Simulation summary

A complex of a silicon substitutional on indium and a magnesium substitutional on indium (Si_{In}–Mg_{In}) in bixbyite indium oxide (charge 0, C1 symmetry, local vibrational mode: the 3rd highest of 6 found about its light atoms) was studied in PBEsol at r²SCAN's lattice (remark: its lab check passed, but had no case like this; the structure may be metastable in r2SCAN; further local modes may be missing), where its harmonic vibrational wavenumber equals 695 cm^-1. The band of the antisymmetric C-H stretch of CH3 bonded to N (the higher in wavenumber of 2 such; one mode per cell) at the reacting site after the step SiMe3(NMe2) → SiMe3* + NMe2* on bare hexagonal La2O3(0001) (slab model with a cell area of 1.2 nm²) was studied in r²SCAN+rVV10 (remark: such values missed their lab check in r2SCAN+rVV10; the product may have lower forms), where its ω_harm equals 3020 cm^-1, its Morse-corrected vibrational frequency equals 2887 cm^-1 and its ν̃_harm with H replaced by ²H equals 2232 cm^-1. A complex of a selenium vacancy defect and a chlorine substitutional on selenium (Vac_{Se}–Cl_{Se}) in 2H-tungsten diselenide in No. 194 (2H polytype, at the measured lattice, charge +1, C3v symmetry, local vibrational mode: the only one) was studied in RPBE (remark: may lie within the host's longitudinal optical band), where its harmonic vibrational wavenumber equals 320 cm^-1. Within RPBE at r²SCAN's lattice, C on Al's site next to La on Al's site in alpha-Al2O3 in R-3c (charge 0, C1 symmetry, local vibrational mode: the 2nd highest of 3) (remark: its lab check passed, but had no case like this) is found to have a harmonic vibrational wavenumber of 1134 cm^-1. Within DFT (r2SCAN), a complex of hydrogen in an interstitial position and a silicon substitutional on germanium (H_{i}–Si_{Ge}) in rutile germanium dioxide (charge +1, Cs symmetry, local vibrational mode: the highest of 4, mainly a stretch of O-H) (remark: rough, as the stretch pulls hard on its neighbours) is found to have a harmonic vibrational wavenumber of 3334 cm^-1, an ω_harm (defect H → D) of 2428 cm^-1 and a harmonic vibrational frequency with ¹⁸O substituted for ¹⁶O at an O site 0.99 Å from the defect H atom of 3323 cm^-1. Within r²SCAN+rVV10, a loss peak (mostly the antisymmetric deformation of CH3 bonded to N; the lower in wavenumber of 2 such) in the infrared difference spectrum (after less before, reacting groups only, field normal to the surface, 20 cm-1 line width) of the step O-H* + O-SiMe2(NMe2)* → (O)2SiMe2* + HNMe2 (earlier: SiMe2(NMe2)2 binds at O-H and loses NMe2 as HNMe2) on a-InGaZnO4 terminated by OH at an areal density of 6.9 nm⁻² (slab model with a cell area of 1.2 nm²) (remark: such values missed their lab check in r2SCAN+rVV10; one small patch, and a learned potential made the glass; the product may have lower forms) is found to have an ω_harm of 1477 cm^-1. Within RPBE at r²SCAN's lattice, a complex of a nitrogen substitutional on oxygen and a gallium substitutional on zirconium (N_{O}–Ga_{Zr}) in monoclinic zirconia in No. 14 (charge +3, at a 3-fold site of O, C1 symmetry, local vibrational mode: the highest of 2, mainly a stretch of O-N) (remark: its lab check passed, but had no case like this) is found to have a harmonic vibrational wavenumber of 1198 cm^-1. Within r²SCAN+rVV10, a gain peak (mostly the N-H stretch of weakly hydrogen-bonded NH2 bonded to Hf and Si; the higher in wavenumber of 2 such) in the infrared difference spectrum (after less before, reacting groups only, field normal to the surface, 20 cm-1 line width) of the step N-H* + HfI4 → N-HfI3* + HI on β-Si3N4(0001) with 6.0 NH2 and 6.0 NH per nm² (1.5 nm² cell) (remark: such values missed their lab check in r2SCAN+rVV10; the product may have lower forms) is found to have an ω_harm of 3490 cm^-1. Within rev-vdW-DF2, the band of the Si-O stretch of OH bonded to Hf and Si (one mode per cell) at the reacting site after the step O-HfCl3* + O → O-HfOCl2* + Cl (earlier: HfCl4 binds at O-H and loses Cl as HCl) on low-cristobalite SiO2(101) (single-silanol coverage: 4.9 nm⁻²) (slab model with a cell area of 1.6 nm²) (remark: such values missed their lab check in r2SCAN+rVV10; the product may have lower forms) is found to have an ω_harm of 775 cm^-1. The band of the umbrella of CH3 bonded to Si (one mode per cell) at the reacting site before the step Cl* + SiMe3* → SiMe3Cl (earlier: SiMe3Cl dissociates at its bond to Cl) on pristine Mo(110) (slab model with a cell area of 1.1 nm²) was studied in r²SCAN+rVV10 (remark: such values missed their lab check in r2SCAN+rVV10), where its ω_harm equals 1240 cm^-1 and its ν̃_harm with H replaced by ²H equals 968 cm^-1. N on O's site next to Si on Hf's site in HfZrO4 in Pc (polar orthorhombic phase, Hf and Zr in alternate (001) planes, charge +2, at a 4-fold site of O, C1 symmetry, local vibrational mode: the 4th highest of 4) was studied in DFT (r2SCAN) (remark: its lab check passed, but had no case like this), where its harmonic vibrational wavenumber equals 831 cm^-1, its localised-mode wavenumber in the harmonic approximation for ¹⁵N rather than ¹⁴N on the defect's N site equals 831 cm^-1 and its ω_harm (defect ²⁸Si → ³⁰Si) equals 827 cm^-1. The band of the O-H stretch of hydrogen-bonded OH bonded to two Hf (one mode per cell) at the reacting site before the step O-H* + O-HfCl3* → (O)2HfCl2* + HCl (earlier: HfCl4 binds at O-H and loses Cl as HCl) on a-HfO2 terminated by OH at an areal density of 6.7 nm⁻² (slab model with a cell area of 1.2 nm²) was studied in r²SCAN+rVV10 (remark: such values missed their lab check in r2SCAN+rVV10; one small patch, and a learned potential made the glass), where its ω_harm equals 2540 cm^-1 and its ν̃_harm with H replaced by ²H equals 1857 cm^-1.